First-principles data

According to PET-OMat-S (machine-learned potential), CsRbPdHgI6 in I-4m2 has a volume of 44.1 A^3/atom.